Simulation summary

DFT (PBEsol) predicts that Be2P3SbSi2 [C2, monoclinic] (remark: doubtful) has a mean electronic relative permittivity of 11.37 and a long-wavelength refractive index (mean over directions) of 3.372.
AK13 gives BaSn3O4 [P-62c] a mean electronic relative permittivity of 4.982 and a long-wavelength refractive index (mean over directions) of 2.232.
DFT-LDA gives alpha-PbO2-type stannic oxide a mean electronic relative permittivity of 4.508 and a long-wavelength refractive index (mean over directions) of 2.123. Experimentally, SnO2 (P42/mnm) has a refractive index of 1.997 (at 589 nm). Experimentally, SnO2 (rutile, P42/mnm) has an electronic permittivity of 4.
r2SCAN meta-GGA predicts that Bi4O12STe [C222, orthorhombic] has a mean electronic relative permittivity of 5.141 and a long-wavelength refractive index (mean over directions) of 2.267.
r2SCAN+D4 gives Ba2S2Se [Cmc21, orthorhombic] a mean electronic relative permittivity of 5.929 and a long-wavelength refractive index (mean over directions) of 2.435.
DFT (PBEsol) predicts that YAgSeS [P3m1] (1 + 1 superlattice) has a mean electronic relative permittivity of 8.181, a long-wavelength refractive index (mean over directions) of 2.860 and a birefringence (extraordinary less ordinary index) of -0.054.
r2SCAN meta-GGA predicts that Br2ClRb3 [Immm, orthorhombic] has a mean electronic relative permittivity of 2.355 and a long-wavelength refractive index (mean over directions) of 1.535.
DFT (PBEsol) predicts that AgAlSTe [I212121, orthorhombic] (remark: doubtful) has a mean electronic relative permittivity of 7.710 and a long-wavelength refractive index (mean over directions) of 2.777.
DFT (PBEsol) gives Be4KLi2NaP4 [C2/m, monoclinic] a mean electronic relative permittivity of 8.344 and a long-wavelength refractive index (mean over directions) of 2.889.
r2SCAN meta-GGA predicts that Br6PbRbTl [P312, trigonal] (ε_biax = +1.5% in the (11-20) plane) has a mean electronic relative permittivity of 3.383 and a long-wavelength refractive index (mean over directions) of 1.839.
HLE16 gives AgBaBiSr [F-43m, cubic] (remark: doubtful) a mean electronic relative permittivity of 25.34 and a long-wavelength refractive index (mean over directions) of 5.034.
r2SCAN meta-GGA gives AgCd2InS4 [I-42m, tetragonal] (ε_biax = -4.5% in the (001) plane) (remark: doubtful) a mean electronic relative permittivity of 6.116 and a long-wavelength refractive index (mean over directions) of 2.473.
DFT (PBEsol) predicts that GeInO7SiY [P1, triclinic] has a mean electronic relative permittivity of 3.572 and a long-wavelength refractive index (mean over directions) of 1.890.
DFT (PBEsol) gives Hg2MgO6Zn3 [Pm, monoclinic] (remark: doubtful) a mean electronic relative permittivity of 6.899 and a long-wavelength refractive index (mean over directions) of 2.627.
DFT (PBEsol) predicts that Ge3O9SiSn [C2, monoclinic] has a mean electronic relative permittivity of 4.015 and a long-wavelength refractive index (mean over directions) of 2.004.
DFT (PBEsol) predicts that Cd4MgSe6Zn [P3m1, trigonal] (remark: doubtful) has a mean electronic relative permittivity of 7.078, a mean lattice thermal conductivity at 300 K of 4.289 W/(m K), a lattice thermal conductivity across the c axis at 300 K of 4.703 W/(m K), a lattice thermal conductivity along the c axis at 300 K of 3.461 W/(m K) and a mean lattice thermal conductivity at 300 K with a single isotope of each element of 4.374 W/(m K).
AM05+U predicts that HfO6Zr2 [P-31m, trigonal] has a mean electronic relative permittivity of 5.139, a long-wavelength refractive index (mean over directions) of 2.267 and a birefringence (extraordinary less ordinary index) of -0.195.
DFT (PBEsol) predicts that Ba4SiSnTe8 [Pm, monoclinic] (remark: doubtful) has a mean electronic relative permittivity of 8.531 and a long-wavelength refractive index (mean over directions) of 2.921.
HLE16 gives Ag2SrTe2 [P-3m1, trigonal] a mean electronic relative permittivity of 6.084 and a long-wavelength refractive index (mean over directions) of 2.466.
DFT (PBEsol) gives K4Li3NaS2Se2 [Fmm2, orthorhombic] a mean electronic relative permittivity of 3.881 and a long-wavelength refractive index (mean over directions) of 1.970.
DFT (PBEsol) gives KLiCdO2 [P3m1] (remark: doubtful) a mean electronic relative permittivity of 4.110 and a long-wavelength refractive index (mean over directions) of 2.027.
DFT (PBEsol) predicts that ClI5SnZr [P1, triclinic] has a mean electronic relative permittivity of 7.749 and a long-wavelength refractive index (mean over directions) of 2.784.
r2SCAN meta-GGA predicts that Ba3Hf2S7SeSr [P1, triclinic] has a mean electronic relative permittivity of 4.418 and a long-wavelength refractive index (mean over directions) of 2.102.
r2SCAN+D3(BJ) gives Br2HK [P63/mmc, hexagonal] a mean electronic relative permittivity of 2.326, a long-wavelength refractive index (mean over directions) of 1.525 and a birefringence (extraordinary less ordinary index) of 0.258.
r2SCAN+D3(BJ) gives Ba3Lu4O9 [R32, rhombohedral] (ε_biax = -2% in the (0001) plane) a mean electronic relative permittivity of 4.067, a long-wavelength refractive index (mean over directions) of 2.017 and a birefringence (extraordinary less ordinary index) of 0.061.
r2SCAN meta-GGA gives RaSe2 [C2/c, monoclinic] (remark: doubtful) a mean electronic relative permittivity of 5.607 and a long-wavelength refractive index (mean over directions) of 2.368.
DFT (PBEsol) gives C3Ca2 [Pnnm, orthorhombic] a mean electronic relative permittivity of 6.185 and a long-wavelength refractive index (mean over directions) of 2.487.
DFT (PBEsol) predicts that AgCsSe [P4/nmm, tetragonal] (remark: doubtful) has a mean electronic relative permittivity of 7.003 and a long-wavelength refractive index (mean over directions) of 2.646.
DFT (PBEsol) predicts that Ba5SrS2Se4 [C2/m] has a mean electronic relative permittivity of 5.323 and a long-wavelength refractive index (mean over directions) of 2.307.
DFT (PBEsol) predicts that Se5SnZn4 [Imm2, orthorhombic] (remark: doubtful) has a mean electronic relative permittivity of 8.669 and a long-wavelength refractive index (mean over directions) of 2.944.
DFT (PBEsol) predicts that BeCa2N2 [I4/mmm, tetragonal] (remark: doubtful) has a mean electronic relative permittivity of 5.676 and a long-wavelength refractive index (mean over directions) of 2.382.
DFT (PBEsol) gives CsGaTe2 [C2/c, monoclinic] (in the CsGaSe2 lattice) (remark: doubtful) a mean electronic relative permittivity of 7.758 and a long-wavelength refractive index (mean over directions) of 2.785.